DFT results

We ran r2SCAN+rVV10, against HSE06's band edges on an interstitial iron atom (Fe_i) in AgCuGaInTe4 [I-4, no. 82] and found that its defect's donor level, below the conduction-band bottom is 0.13 eV and its defect's deepest level, from the nearer band edge is 0.13 eV. When cobalt incorporated on the silicon sublattice (Co_Si) in O4SiZn2 phase IV is calculated with r2SCAN, against HSE06's band edges, the defect's donor level, below the conduction-band bottom is 3.69 eV, the defect's acceptor level, above the valence-band top is 2.81 eV and the defect's deepest level, from the nearer band edge is 1.84 eV.